Simulation summary

r2SCAN+rVV10 predicts that single Sc adatom on free-standing pristine graphene (where it lands) (remark: the spin state depends on the k-mesh) has a m_Hirshfeld(Sc) of 1.60 μ_B and a total magnetic moment of 3 μ_B.